Simulation summary

PBEsol on rescaled r2SCAN geometries predicts that the substitutional Mo-F pair (both on Cu sites) in Cu (Fm-3m, cubic) (108-site supercell, 4.14 Å apart, on lattice sites 3.57 Å apart, sharing no host neighbours) (remark: the same calculation in r2SCAN missed its lab check on indium's pairs in Cu and Ag) has an E<sub>b</sub> (positive if bound) of -0.039 eV.